HSE06 + spin-orbit coupling predicts that electron transport in BaBiO(AsO<sub>4</sub>) [P-1] has a S (900 K, doping 1e+18 cm⁻³) of -725 uV/K, a S (900 K, doping 1e+19 cm⁻³) of -526 uV/K, a S (900 K, doping 1e+20 cm⁻³) of -329 uV/K and a S (900 K, doping 1e+21 cm⁻³) of -137 uV/K.
r²SCAN + spin-orbit coupling gives electrons in La2Ti2O5S2 [I4/mmm] (remark: The undoped crystal's own electrons and holes change the coefficient by 10 μV/K or more up to 10¹⁸ per cm³ at 900 K, and the second set's often at heavier doping and lower temperature too. Those values hang on the gap, and on giving electrons and holes the same relaxation time. r2SCAN usually makes a gap too narrow. HSE06 gives these bands a gap of 1.98 eV) a S (900 K, doping 1e+18 cm⁻³) of -648 uV/K, a S (900 K, doping 1e+19 cm⁻³) of -475 uV/K, a S (900 K, doping 1e+20 cm⁻³) of -278 uV/K and a S (900 K, doping 1e+21 cm⁻³) of -95 uV/K.
HSE06 + spin-orbit coupling gives electron transport in Na<sub>3</sub>PaF<sub>8</sub> [I4/mmm] (remark: The electrons are so heavy that they may hop rather than move in bands, which the calculation assumes) a S (900 K, doping 1e+18 cm⁻³) of -872 uV/K, a S (900 K, doping 1e+19 cm⁻³) of -673 uV/K, a S (900 K, doping 1e+20 cm⁻³) of -475 uV/K and a S (900 K, doping 1e+21 cm⁻³) of -274 uV/K.
HSE06 + spin-orbit coupling predicts that electrons in Mg6CdZnO8 [P4/mmm] has a S (900 K, doping 1e+18 cm⁻³) of -481 uV/K, a S (900 K, doping 1e+19 cm⁻³) of -286 uV/K and a S (900 K, doping 1e+20 cm⁻³) of -116 uV/K.